Calculated properties

## ordered Ba0.5Sr0.5O2 [Amm2], superlattice with 1/1 periodicity
GGA-PBEsol results
average nearest-neighbor distance around Ba (CN = 8): 2.638 Å